Simulation summary

Calculations on MgRhGe2 (Cmcm, no. 63) with r2SCAN meta-GGA yield a bulk modulus B0 of 108 GPa.